RbAu3Se2 (space group P-3m1) by PBEsol -> lowest optical phonon at the zone centre (negative if imaginary) 36.10 cm⁻¹, mean electronic relative permittivity 7.463, long-wavelength refractive index (mean over directions) 2.732
In8SeSTe6 (space group Cmm2) by r2SCAN -> longest distance from Te to its first shell of neighbours 2.834 Å